Computed values

We ran optB88-vdW//rev-vdW-DF2 on the surface reaction CH<sub>4</sub>(ads) → CH<sub>3</sub>(ads) + H(ads) on NiAl(110) (Al/Ni termination, Al precoverage 12.8 nm⁻²) (0.94 nm² cell) (remark: not checked against measurements; the surface itself rearranges) and found that its reaction energy with each species adsorbed separately is 0.11 eV. When the reaction [C4H4N]* + HfCl4 → Cl* + [C4H4N]HfCl3 at a full inhibitor layer of pyrrole (bound by pyrrole + OH* → C4H4N* + H2O; 3.3 per nm²), less one molecule per cell, on amorphous HfO<sub>2</sub> with 6.7 OH/nm² (1.19 nm² cell) is calculated with ωB97M-V//r²SCAN+rVV10 (remark: not checked against measurements; in the adsorbed product the ligand only bridges to the surface; one patch of a glass that a learned potential made), the energy of the adsorbed products relative to the separated reactants is -1.27 eV. We ran LC-ωPBE-D3(BJ)/SMD//B3LYP-D4 with no outer waters on the aqueous conversion of [TeCl5]⁻ (distorted square pyramidal, singlet) to [TeCl5(H2O)]⁻ (octahedral, singlet) (balanced by liquid water) (remark: not checked against measurements) and found that its Gibbs energy change under standard-state conditions at 25 °C is 18.5 kJ mol⁻¹. When a substitutional F impurity at a lattice site 2.1 Å beneath the (111) surface of Cu is calculated with RPBE on rescaled rev-vdW-DF2 geometries (remark: the same calculation in rev-vdW-DF2 missed its lab check on pure metals), the incorporation energy of F in place of Cu (F supplied by gaseous HF minus ½ H<sub>2</sub>, displaced atom going to crystalline Cu) is 1.96 eV and the E<sub>seg</sub> (vs. equivalent site 4.1 Å deep, negative when this site is preferred) is -0.09 eV. When an O atom (bonded to 1 In and 3 Zn; 3.47 Å from the defect) at an O vacancy (charge 0; the missing O was bonded to 2 In and 2 Zn; nearest metals Zn at 1.6 Å, In at 2.0 Å, Zn at 2.2 Å, In at 2.6 Å and Zn at 2.7 Å) in amorphous InZnO_x (In/Zn = 1/3) is calculated with HSE06 on r²SCAN geometries (remark: such values missed their lab check; a learned potential made the glass; it may ionize in a larger cell), the electric quadrupole coupling constant C_Q of the O-17 nucleus is -1.79 MHz. We ran r²SCAN on an O atom (bonded to 2 In and 1 Ga; to 3 In and 1 Ga without the defect; 3.06 Å from the defect) at an O vacancy (charge 0; the missing O was bonded to 2 In and 1 Ga; nearest metals In at 1.7 Å, In at 1.8 Å, Ga at 2.2 Å, Ga at 2.9 Å and In at 3.4 Å) in low-density a-InGaZnO<sub>4</sub> (ρ = 5.24 g/cm³) (remark: such values missed their lab check; a learned potential made the glass) and found that its electric quadrupole coupling constant C_Q of the O-17 nucleus is 4.95 MHz and its quadrupolar asymmetry is 0.52. When the gas-phase ion-pair formation e⁻ + AlH2(tBu) → AlH2⁻ + tBu⁺ + e⁻ is calculated with PBE0-D3(BJ)//ωB97X-D3(BJ) (remark: not checked against measurements), the E<sub>th</sub> (thermochemical, 0 K) is 8.43 eV. We ran ωB97M-V//ωB97X-D3(BJ) on bond cleavage in gaseous GeCl<sub>3</sub>Br⁻ yielding GeCl<sub>2</sub>Br⁻ and a neutral Cl atom (remark: not checked against measurements) and found that its D(0 K) is 1.92 eV. We ran r²SCAN on r²SCAN+rVV10 geometries on a surface Ga atom (bonded to 3 As, and to Br of the adsorbate; 0.2 Å below the adsorbate-free surface's top heavy atom) beside reacted HBr (split into Br (on Ga) and H (on As)) on bare GaAs(110) (coverage 0.74 per nm²) (remark: other products may be lower) and found that its ground-state q<sub>Bader</sub>(Ga) is 0.84 e and its Bader charge of Ga with the core hole (hole charge included) is 0.81 e. When an O atom (bonded to 2 In and 1 Ga; 2.86 Å from the defect) at interstitial H (charge -1; as H on metal; nearest metals In at 2.0 Å, In at 2.1 Å, In at 2.3 Å, Zn at 2.8 Å and Ga at 3.4 Å) in amorphous In-Ga-Zn oxide (In:Ga:Zn = 5:1:3) is calculated with r²SCAN (remark: such values missed their lab check; a learned potential made the glass; usually not the lowest form at this charge), the electric quadrupole coupling constant C_Q of the O-17 nucleus is 5.34 MHz and the quadrupolar asymmetry is 0.51. When the gas-phase DEA channel GeCl<sub>2</sub>(C<sub>2</sub>H<sub>4</sub>) + e⁻ → GeCl<sub>2</sub>⁻ + C<sub>2</sub>H<sub>4</sub> is calculated with CCSD(T)//ωB97X-D3(BJ) (remark: not checked against measurements), the E<sub>th</sub> (thermochemical, 0 K) is -1.22 eV. We ran HSE06 on r²SCAN geometries on an O atom (bonded to 3 In; 2.56 Å from the defect) at interstitial H (charge -1; as a hydroxyl; nearest metals In at 2.4 Å, In at 2.5 Å, In at 2.8 Å, In at 2.9 Å and In at 2.9 Å) in amorphous indium gallium zinc oxide with an atomic ratio of In:Ga:Zn = 4:1:1 (remark: such values missed their lab check; a learned potential made the glass; it may ionize in a larger cell; metals trap two of the electrons, and in HSE06 such forms are almost never as stable as charge +1; includes a lasting rearrangement of the glass) and found that its electric quadrupole coupling constant C_Q of the O-17 nucleus is 4.68 MHz. We ran r²SCAN on r²SCAN+rVV10 geometries on a C atom (in C5H8O2; bonded to O and 2 C, and to C of the surface) of reacted acetylacetone (enol) (turned into C6H11O2 (with CH3 from the slab, on Si)) on (101)-oriented α-cristobalite SiO<sub>2</sub> with 4.9 × 10¹⁴ surface Si-CH<sub>3</sub> groups/cm² (coverage 0.61 per nm²) (remark: other products may be lower) and found that its ground-state q<sub>Bader</sub>(C) is 0.47 e, its Bader charge of C with the core hole (hole charge included) is -0.59 e and its screening electrons gained by the adsorbate with the core hole (Bader count, which overstates charge transfer) is 0.63. We ran HSE06 on r²SCAN+rVV10 geometries on indium-doped wurtzite Al<sub>0.83</sub>Sc<sub>0.17</sub>N (16.7% of cation sites) (stress-free, one quasi-random Al32Sc8In8N48 cell, uniform polarization reversal through the layered hexagonal structure) (remark: not checked against measurements) and found that its energy barrier to polarisation reversal, ΔE<sub>b</sub> is 218.4 meV per formula unit. We ran optB88-vdW//r²SCAN+rVV10 on the reaction Mo(cht)(CO)3 → Mo(cht)(CO)2* + CO (Mo(cht)(CO)3 = tricarbonyl(cycloheptatriene)molybdenum) on β-phase Si<sub>3</sub>N<sub>4</sub>(0001) covered by 6.0 OH and 6.0 NH per nm² (1.50 nm² cell) (remark: r2SCAN+rVV10 missed its lab check on barriers; a higher saddle may lie on the way; the slab has a lower form) and found that its activation energy E<sub>a</sub> referenced to the adsorbed state is 1.48 eV and its ΔE‡ relative to the separated reactants is 0.58 eV. When an O atom (bonded to 4 Zn; 2.77 Å from the defect) at interstitial H (charge +1; as a hydroxyl; nearest metals Ga at 2.3 Å, Zn at 2.3 Å, Ga at 2.4 Å, Ga at 2.6 Å and Zn at 2.8 Å) in amorphous GaZnO_x (Ga/Zn = 1/1) is calculated with r²SCAN (remark: not checked against measurements; a learned potential made the glass; without the cell's charged background, about 0.2 eV higher per unit of positive charge; with the core hole its sign may differ), the initial-state O 1s core-level binding energy shift relative to the O average in the defect-free film is 0.18 eV and the initial-state O 1s core-level shift (CLS) from the same atom's binding energy in the pristine structure is 0.06 eV. When the aqueous equilibrium [Al(H2O)6]³⁺ + C2H4O7P2⁴⁻ ⇌ [Al(C2H4O7P2)(H2O)4]⁻ + 2 H2O (ligand, in any protonation state: 1-hydroxyethane-1,1-diphosphonate) is calculated with ωB97M-V/SMD//B3LYP-D4 with 12 explicit outer waters (remark: this method missed its lab check; the method's mean absolute error on like measurements is 1.8 log units), the log₁₀ K<sub>bind</sub> (25 °C) is 21.2 and the standard-state reaction Gibbs free energy (25 °C) is -121.2 kJ mol⁻¹. When Ba-alloyed SrTiO<sub>3</sub> perovskite with 1 Ba on the Sr sublattice per 4 formula units ((001) film at -1% biaxial strain, space group P4mm, pseudocubic axes a ≤ b) is calculated with GGA-PBEsol (remark: the same calculation in r2SCAN+rVV10 missed its lab check; for one orientation of the dopants; the cell is polar, so this may be a frozen ferroelectric's response; its symmetry isn't settled; r2SCAN+rVV10 missed a lab check of how strain shifts anatase's soft mode; omits the quantum motion that keeps real SrTiO3 non-polar), the soft-mode frequency along the a axis is 45 cm-1, the soft phonon frequency for polarization along b is 45 cm-1, the soft-mode frequency ω<sub>s</sub> in the c direction is 123 cm-1, the relative contribution of the soft mode to the lattice dielectric constant along a is 0.17, the proportion of the ionic dielectric response along b arising from the soft phonon is 0.17 and the ratio of the soft-mode dielectric strength to the ionic permittivity along c is 0.14. We ran GGA-PBEsol on substitutional Ni on the Al site at the Σ3 (112)[1-10] symmetric tilt grain boundary of CsCl-type RuAl (one solute atom per 0.87 nm²) (remark: not checked against measurements; a lower, rearranged form isn't counted) and found that its energy of the solute at its most stable segregation site minus that on a substitutional site in bulk RuAl is -0.26 eV. We ran DD-PBE0 on HSE06 geometries on the titanium vacancy in rutile titanium dioxide (charge 0, spin 1, about C1 symmetry, nucleus: Ti with 6 O at 1.75 to 2.41 Å, 3.12 Å from the atom with the most spin) (remark: the state is in doubt) and found that its isotropic HFCC of titanium-47 is -0.36 MHz, its titanium-47 axial hyperfine parameter b, defined by A∥ = a + 2b is -0.69 MHz, its quadrupole coupling constant eQV_zz/h for titanium-47 is 45.2 MHz and its Voronoi atomic spin population ρ is 0.008 electrons. We ran LAK on r²SCAN geometries on F-substituted ZnO (P63mc, O-site dopant fraction 6.25%, dopant concentration 2.6×10²¹ cm⁻³) (periodic array of neutral dopants, at the undoped r2SCAN lattice, no spin-orbit coupling) (remark: not checked against measurements) and found that its cell volume times rms matrix element of the dopant potential between conduction states separated by 0.60 Å⁻¹ and lying 1.05 eV from the band edge is 39 eV Å³. When the reaction SiF2CH3* → SiFCH3* + F* on Si-terminated IrSi(011) (axes b < a < c) is calculated with RPBE//rev-vdW-DF2 (remark: not checked against measurements), the reaction energy with each species adsorbed separately is -0.61 eV. We ran rev-vdW-DF2 on hexafluoroacetylacetone (enol) adsorbed on bare TiN(100) (coverage 0.86 per nm², reacted: split into C5H2O2F5 (on Ti) and F (on Ti), 1 C-F bond opened) (remark: the same calculation in r2SCAN+rVV10 missed its lab check; other products may be lower) and found that its E<sub>ads</sub> for reactive adsorption from the gas phase (negative if exothermic) is -3.59 eV. We ran harmonic transition-state theory on rev-vdW-DF2 on H transfer from HCOOH* to Me-amd* to form HMe-amd* and HCOO* on Rh(111) (HMe-amd: N,N'-dimethylacetamidine, Me-amd: N,N'-dimethylacetamidinate) (remark: this method missed its lab check on barriers) and found that its log₁₀(k<sub>1</sub>/s⁻¹), forward step, per site with θ = 1 for each adsorbed reactant, T = 200 °C is 9.5, its log₁₀(k<sub>1</sub>/s⁻¹), forward step, per site with θ = 1 for each adsorbed reactant, T = 300 °C is 9.9, its log₁₀(k<sub>1</sub>/s⁻¹), forward step, per site with θ = 1 for each adsorbed reactant, T = 400 °C is 10.2 and its log10(k<sub>rev</sub>/s⁻¹) at 300 °C, per site at unit coverages is 7.7.